Calculated properties

rev-vdW-DF2//r2SCAN+rVV10 gives the reaction Zr* + N2H4(g) → Zr(N2H4)* at a top Zr atom (originally bonded to 6 F) on β-ZrF4(100) surface (simulation cell with a 1.54 nm² cross-section parallel to the surface) (remark: not checked against measurements; a state may be metastable) a reaction energy of the ligand uptake step of -1.72 eV.
r2SCAN+rVV10 predicts that the reaction In(tfac)2* + F* + Htfac(g) → In(tfac)3* + HF(g) (tfac = trifluoroacetylacetonate) at a top In atom (originally bonded to 6 F) on (01-12) surface of InF3 (simulation cell with a 1.17 nm² cross-section parallel to the surface) (remark: not checked against measurements; a state may be metastable; crowded by its periodic images) has a reaction energy of the ligand uptake step of 0.90 eV.
rev-vdW-DF2//r2SCAN+rVV10 predicts that the reaction Hf(CH3)2* + F* + CH4(g) → Hf(CH3)3* + HF(g) at a top Hf atom (originally bonded to 6 F) on (-111) surface of HfF4 (simulation cell with a 1.78 nm² cross-section parallel to the surface) (remark: not checked against measurements) has a reaction energy of the ligand uptake step of 2.93 eV.
rev-vdW-DF2//r2SCAN+rVV10 gives the reaction Ga(CO)* + CO(g) → Ga(CO)2* at a top Ga atom (originally bonded to 5 F) on 5-fold site on the GaF3(01-12) surface (simulation cell with a 2.01 nm² cross-section parallel to the surface) (remark: not checked against measurements; a state may be metastable) a reaction energy of the ligand uptake step of 1.34 eV.
r2SCAN+rVV10 predicts that the reaction Al* + PEt3(g) → Al(PEt3)* at a top Al atom (originally bonded to 3 F and 3 O) on fluorinated α-phase Al2O3(0001) with 10.2 F per square nanometre (rebuilt surface geometry, in-plane cell area 1.37 nm²) (remark: not checked against measurements; the surface has many rebuilt forms, and lower ones may exist) has a reaction energy of the ligand uptake step of -2.33 eV.
HSE06-D3(BJ)//r2SCAN+rVV10 predicts that the reaction Ga* + Cl* + Htfac(g) → Ga(tfac)* + HCl(g) (tfac = trifluoroacetylacetonate) at a top Ga atom (originally bonded to 3 N and 2 Cl) on GaN(0001), with three Cl for every four top Ga atoms (1.05 nm² cell) (remark: not checked against measurements; the polar slab has an unscreened field) has a reaction energy of the ligand uptake step of 0.16 eV.
RPBE//r2SCAN+rVV10 predicts that the reaction YI2* + F* + HI(g) → YI3* + HF(g) at a top Y atom (originally bonded to 8 F) on (010) surface of YF3 (simulation cell with a 1.66 nm² cross-section parallel to the surface) (remark: not checked against measurements) has a reaction energy of the ligand uptake step of 0.63 eV.
ωB97M-V//r2SCAN+rVV10 predicts that the reaction Cu(N2H4)* + N2H4(g) → Cu(N2H4)2* at a top Cu atom (originally bonded to 3 Cl) on (110) surface of CuCl (simulation cell with a 1.60 nm² cross-section parallel to the surface) (remark: not checked against measurements; the whole slab distorted, so it may not be the real surface) has a reaction energy of the ligand uptake step of -1.18 eV.
RPBE//r2SCAN+rVV10 gives the reaction Cd* + CO(g) → Cd(CO)* at a top Cd atom (originally bonded to 7 F) on (111) surface of CdF2 (simulation cell with a 1.50 nm² cross-section parallel to the surface) (remark: not checked against measurements) a reaction energy of the ligand uptake step of 0.00 eV.
rev-vdW-DF2//r2SCAN+rVV10 gives the reaction Al* + NH3(g) → Al(NH3)* at a top Al atom (originally bonded to 5 F) on AlF3 (amorphous) (simulation cell with a 1.39 nm² cross-section parallel to the surface) (remark: not checked against measurements; a state may be metastable; one site of one small amorphous model) a reaction energy of the ligand uptake step of -1.30 eV.
HSE06-D3(BJ)//r2SCAN+rVV10 predicts that the reaction Fe(NH3)* + NH3(g) → Fe(NH3)2* at a top Fe atom (originally bonded to 5 Cl) on (10-14) surface of FeCl2 (simulation cell with a 1.50 nm² cross-section parallel to the surface) (remark: not checked against measurements) has a reaction energy of the ligand uptake step of -0.71 eV.
r2SCAN+rVV10 gives the reaction In* + F* + iPrOH(g) → In(OiPr)* + HF(g) at a top In atom (originally bonded to 3 O and 3 F) on fluorinated bixbyite In2O3(111), with 3.4 F per nm² (1.78 nm² cell) (remark: not checked against measurements) a reaction energy of the ligand uptake step of -0.19 eV.
ωB97M-V//r2SCAN+rVV10 gives the reaction GaCl3* + NMe3(g) → GaCl3(NMe3)* at a top Ga atom (originally bonded to 3 O) on pristine β-Ga2O3(010) (simulation cell with a 1.37 nm² cross-section parallel to the surface) (remark: not checked against measurements; a state may be metastable; the surface is metastable, as it has a lower form) a reaction energy of the ligand uptake step of -0.94 eV.
ωB97M-V//r2SCAN+rVV10 gives the reaction Hf(NMe2)3* + F* + HNMe2(g) → Hf(NMe2)4* + HF(g) at a top Hf atom (originally bonded to 6 F) on amorphous HfOF2 (1.39 nm² cell) (remark: not checked against measurements; one site of one small amorphous model) a reaction energy of the ligand uptake step of 1.51 eV.
RPBE//r2SCAN+rVV10 predicts that the reaction Sn(NMe2)2* + F* + HNMe2(g) → Sn(NMe2)3* + HF(g) at a top Sn atom (originally bonded to 6 F) on (001) surface of SnF4 (simulation cell with a 1.65 nm² cross-section parallel to the surface) (remark: not checked against measurements; a state may be metastable) has a reaction energy of the ligand uptake step of 0.46 eV.
r2SCAN+rVV10 predicts that the reaction Sn* + TMEDA(g) → Sn(TMEDA)* (TMEDA = tetramethylethylenediamine) at a top Sn atom (originally bonded to 5 O and 1 F) on fluorinated rutile SnO2 (110) facet with 9.3 × 10¹⁴ F atoms/cm² (simulation cell with a 1.29 nm² cross-section parallel to the surface) (remark: not checked against measurements; a state may be metastable; its electronic state is in doubt; sensitive to the slab's thickness) has a reaction energy of the ligand uptake step of -0.21 eV.